Computed values

Calculations on the Zn(Na) defect in NaLaTl2I6 (space group R3) (1 of 4 replaced) with r2SCAN+rVV10 yield a net spin moment of the cell of 1 μB and a largest spin moment on one atom of 0.297 μB. Calculations on Nb substituting for Zr in Hf2ZrTiN4 (space group P4/mmm) (1 in 4) with HSE06 yield a density of states within about 0.4 eV of the Fermi level of 0.293 states/eV per atom. Calculations on the (100) surface of ScPd7As2 (space group I4/mmm) (6.0 Å slab) with HISS yield a work function of 4.4 eV. With PBEsol, we obtain for the (10-11) surface of RuCo6 (space group R-3) (8.3 Å film) a density of states within about 0.2 eV of the Fermi level of 1.443 states/eV per atom, a spin polarisation near the Fermi level of -29.82 % and a largest spin moment on one atom of 1.916 μB. Calculations on Zr3Rh2PdIn3 (space group P-62m) with PBEsol yield a bulk modulus of 146 GPa. With HSEsol, we obtain for the Pd(Ir) defect in IrCoNi2Al4 (space group R-3m) (1 of 4 replaced) a density of states within about 0.4 eV of the Fermi level of 0.215 states/eV per atom, a spin polarisation near the Fermi level of 10.66 %, a net spin moment of the cell of 9.407 μB and a largest spin moment on one atom of 1.535 μB. Calculations on a neutral Au-on-Cd antisite in Cs2AuCdO (space group P-1) (30-atom cell, from the pure elements) with PET-OMAD-S (machine-learned potential) yield a defect formation energy of 0.4 eV. Calculations on the (110) surface of Ag2Cu3 (space group P4/nmm) (8.1 Å slab) with PET-OMAD-S (machine-learned potential) yield a surface energy of 1.4 J/m2. Calculations on the W(Nb) defect in NbAu (space group Cmme) (1 of 16 replaced) with HSE06 yield a density of states within about 0.4 eV of the Fermi level of 0.510 states/eV per atom. Calculations on Ti2NbSn (space group P4/mmm) with PBEsol yield a density of states within about 0.4 eV of the Fermi level of 0.846 states/eV per atom. With r²SCAN, we obtain for a neutral Al vacancy (site 1 of 2) in dhcp Al (space group P63/mmc) (36-atom cell) a mean outward shift of the defect site's first shell of neighbours of -0.029 Å and a largest shift of a host atom of 0.038 Å. With r2SCAN+D3(BJ), we obtain for the Al(Mg) defect in MgZn2O3 (space group C2221) (1 of 8 replaced) a substitution energy of -0.3 eV. Experiment gives bulk Na (bcc, Im-3m) a band gap of 0 eV (a metal, no gap). Calculations on the (111) surface of Na (space group Im-3m) (9.6 Å slab) with PBEsol yield a theoretical band gap of 0.0 eV. Calculations on the H(N) defect in MoN (space group P3m1) (1 of 18 replaced) with HISS yield a density of states within about 0.4 eV of the Fermi level of 0.391 states/eV per atom. Calculations on ZnCdSn2As3Sb (space group P1) with B1WC (remark: doubtful: it includes the strain energy of another functional's geometry) yield an energy of mixing from Cd2Sn2As3Sb and Zn2Sn2As3Sb in the C2 structure of 5.974 meV/atom. With LDA, we obtain for Li2MnSnSe4 (space group I-4) a largest spin moment on one atom of 4.043 μB. With r²SCAN, we obtain for the (010) surface of Si (space group P21/m) (9.6-Å-thick slab passivated with hydrogen) (remark: doubtful: the cell isn't fully relaxed) a surface energy relative to the bulk and H2 molecules of 0.099 J/m². Calculations on the (11-20) surface of Ga3Al2P4Sb (space group R3m) (5.9 Å film) with HSE06 yield an ionization energy of 5.5 eV. Calculations on Sr2Cu2Zn (space group C2/m) with BEEF-vdW yield a density of states within about 0.4 eV of the Fermi level of 0.535 states/eV per atom. Calculations on LaLuSc2O6 (space group Imm2) with HSE06 yield a theoretical widest gap near the Fermi level of 5.518 eV and a theoretical gap between filled and empty levels of 5.518 eV. With r²SCAN, we obtain for CaCuSn (space group P-62m) a lattice constant a of 7.413 Å, a lattice constant c of 4.099 Å, a density of 5.677 g/cm³, a mean distance to the nearest neighbour of 2.865 Å and a shortest distance between two atoms of 2.794 Å. With r2SCAN+D3(BJ), we obtain for the V(Sr)^{0} defect in Sr6Ga5N (space group R-3c) (24 atoms per supercell, pure elements as reference) a defect formation energy of 1.9 eV. With r²SCAN, we obtain for TiAgAl2 (space group I-4m2) an energy of formation of -0.2 eV/atom. With TPSS, we obtain for Sc3Mn2IrSnGe2 (space group Amm2) (remark: doubtful: it includes the strain energy of another functional's geometry) an energy of formation of -0.6 eV/atom. Calculations on a neutral Ag vacancy (next to 2 Ag, 6 Ca and 1 Sr) in SrCaAg2 (space group Pmma) (32-atom cell, from the pure elements) with LDA (remark: doubtful: it includes the strain energy of another functional's geometry) yield a defect formation energy of 1.1 eV. Calculations on Au substituting for Ge (6-fold site) in CaGe2O5 (space group Pbam) (1 in 8) with PBEsol yield a substitution energy of 6.3 eV. Calculations on MgAl2GeN4 (space group Amm2) with PBEsol yield an onset of strong absorption (10 per μm) of 3.906 eV, a reflectance at 589 nm of 17.04 %, a refractive index at 589 nm of 2.404, an extinction coefficient at 589 nm of 0.068, a refractive index at 193 nm of 2.744 and an extinction coefficient at 193 nm of 1.325. Calculations on Pd2CuSn (space group Pmmm) with HSEsol+SOC yield a volume of 15 Å³/atom. Calculations on Cs2Rb4Au6Sb3As (space group Pm) with PET-MAD-S 1.6 (machine-learned potential) yield a bulk modulus of 20 GPa. Calculations on the (010) surface of Ti4CN3 (space group P2/c) (12.0 Å slab) with HSE06 yield a density of states within about 0.2 eV of the Fermi level of 0.276 states/eV per atom. With optPBE-vdW, we obtain for CuAgZnGeSe4 (space group C2) (remark: doubtful: it includes the strain energy of another functional's geometry) an energy of mixing from Ag2ZnGeSe4 and Cu2ZnGeSe4 in the I-42m structure of 5.129 meV/atom. In the lab, GeS (amorphous) shows a density of 3.31 g/cm³. With HSE06+D3, we obtain for GeS (space group Imma) a lattice constant a of 3.418 Å, a lattice constant b of 4.140 Å, a lattice constant c of 15.19 Å, a density of 3.236 g/cm³, a mean distance to the nearest neighbour of 2.230 Å and a mean distance from Ge to its 4 nearest neighbours of 2.354 Å.